We ran DFT-PBEsol on B3 AlAs (uniaxial strain ∥ [111]: -3%, transverse dimensions constant) and found that its ⟨d_NN⟩ is 2.420 Å, its minimum first-shell distance around Al is 2.420 Å and its longest Al bond length in the first coordination shell is 2.441 Å.

We ran DFT (r2SCAN) on beta-cristobalite SiO2 [I-42d] (+3% biaxial strain in the (001) plane, other dimensions held) and found that its ⟨d_NN⟩ is 1.612 Å, its minimum first-shell distance around Si is 1.612 Å and its longest Si bond length in the first coordination shell is 1.612 Å.

When BaFBr [P4/nmm] (on the lattice of BaFCl) is calculated with DFT-PBEsol, the ⟨d_NN⟩ is 2.810 Å and the mean distance between the bromine site and the 9 closest atoms is 3.304 Å.

When YTi2N [#194] (using the Ti2InN cell parameters) is calculated with DFT-PBEsol, the ⟨d_NN⟩ is 2.290 Å and the mean distance between the yttrium site and the 12 closest atoms is 3.020 Å.

We ran DFT-PBEsol on GaSbBP3 [#156] (using the GaAlBP3 cell parameters) and found that its ⟨d_NN⟩ is 2.134 Å and its mean distance between the antimony site and the 4 closest atoms is 2.537 Å.

When Cu [#225] (biaxially strained by -2.25% in the (001) plane, cell otherwise fixed) is calculated with DFT-PBEsol, the ⟨d_NN⟩ is 2.462 Å, the minimum first-shell distance around Cu is 2.462 Å and the longest Cu bond length in the first coordination shell is 2.491 Å.

When AgLa [#221] (using the ScAg cell parameters) is calculated with DFT-PBEsol, the ⟨d_NN⟩ is 2.929 Å and the mean distance between the lanthanum site and the 8 closest atoms is 2.929 Å.

We ran DFT-PBEsol on α-Ta2C [P-3m1] (+3% uniaxial strain along [0001], other dimensions held) and found that its ⟨d_NN⟩ is 2.192 Å, its minimum first-shell distance around Ta is 2.192 Å and its longest Ta bond length in the first coordination shell is 2.192 Å.